Computed values

Task: estimate the r2SCAN+rVV10 result for K2HfSb2O6 (space group P-3m1).
Answer: formation energy per atom -2.24 eV atom⁻¹

Task: estimate the r²SCAN result for Ca2NiPd4As3 (space group P-4m2).
Answer: formation energy per atom -0.68 eV atom⁻¹

Task: estimate the r²SCAN result for NaAsF6 (space group Fm-3m).
Answer: formation energy per atom -2.57 eV atom⁻¹

Task: estimate the r²SCAN result for YbNiGe (space group Pnma).
Answer: formation energy per atom -0.70 eV atom⁻¹

Q: What does r2SCAN+rVV10 give for Sr2YbSbBr3 (space group P4/mmm)?
A: The formation energy per atom is -1.93 eV atom⁻¹.

Q: What does r²SCAN give for Sr2Mn2O4Se (space group Pnma)?
A: The formation energy per atom is -2.45 eV atom⁻¹.

Task: estimate the r2SCAN+rVV10 result for SbF3 (space group C2/m).
Answer: formation energy per atom -2.47 eV atom⁻¹
Experiment gives SbF3 (Ama2) a formation enthalpy of -907 kJ/mol.

Task: estimate the r2SCAN+rVV10 result for YSnSe (space group P4/nmm).
Answer: formation energy per atom -1.42 eV atom⁻¹

Task: estimate the r2SCAN+rVV10 result for C8H17NO8 (space group P-1).
Answer: formation energy per atom -0.62 eV atom⁻¹

Q: What does r²SCAN give for SrYCu2O5 (space group P4/mmm)?
A: The formation energy per atom is -2.12 eV atom⁻¹.

Task: estimate the r²SCAN result for SrEuF4 (space group P4/mmm).
Answer: formation energy per atom -4.16 eV atom⁻¹

Task: estimate the r²SCAN result for Ag14ZnIn (space group Amm2).
Answer: formation energy per atom -0.01 eV atom⁻¹

Task: estimate the r2SCAN+rVV10 result for HfP2Se6 (space group Fdd2).
Answer: formation energy per atom -0.57 eV atom⁻¹

Task: estimate the r²SCAN result for β-Eu2SiO4.
Answer: formation energy per atom -3.23 eV atom⁻¹

Task: estimate the r²SCAN result for Ca4CoNi2C5 (space group C2/m).
Answer: formation energy per atom -0.23 eV atom⁻¹

Task: estimate the r²SCAN result for FrH2AsO4 (space group Fdd2).
Answer: formation energy per atom -1.45 eV atom⁻¹

Task: estimate the r²SCAN result for Y2MnPt3Ga4 (space group P-4m2).
Answer: formation energy per atom -0.93 eV atom⁻¹

Q: What does r²SCAN give for SrLaY2S4 (space group P2/m)?
A: The formation energy per atom is -2.33 eV atom⁻¹.

Task: estimate the r²SCAN result for CeRuIn5 (space group P4/mmm).
Answer: formation energy per atom -0.42 eV atom⁻¹

Q: What does r²SCAN give for Ce3In (space group Pm-3m)?
A: The formation energy per atom is -0.34 eV atom⁻¹.

Task: estimate the r²SCAN result for AmNbO4 (space group P2/c).
Answer: formation energy per atom -3.18 eV atom⁻¹

Q: What does r²SCAN give for Sc4Hf (space group Cmmm)?
A: The formation energy per atom is 0.11 eV atom⁻¹.

Task: estimate the r2SCAN+rVV10 result for Cs2CuPdCl6 (space group I4/mmm).
Answer: formation energy per atom -1.45 eV atom⁻¹

Task: estimate the r2SCAN+rVV10 result for H4B2O4 (space group P2_1/c).
Answer: formation energy per atom -1.44 eV atom⁻¹
When H4B2O4 (phase not stated) is measured, the formation enthalpy is -1410 kJ/mol, or -1.461 eV/atom (single crystal, 298.15 K, solution reaction calorimetry).